HSE06 gives rhombohedral GeSb₂S₄ (R3̄m) (biaxially strained by -3% in the (0001) plane, cell otherwise fixed) a calculated minimum vertical band gap of 0.591 eV.

PBE0 gives trigonal CaZn₂As₂ (P3̄m1) ((0001) in-plane biaxial strain of -3%) a calculated minimum vertical band gap of 2.312 eV.

In the lab, BeTe (F-43m) at ambient pressure shows a smallest direct gap of 4.1 eV (298 K). DD-r2SCANH gives wurtzite beryllium telluride (at p = 4 GPa) a calculated minimum vertical band gap of 3.999 eV.

LDA gives orthorhombic NaLi₂Zr₃Rh₃Sn₃ (Imm2) (at p = 12 GPa) a calculated minimum vertical band gap of 1.533 eV.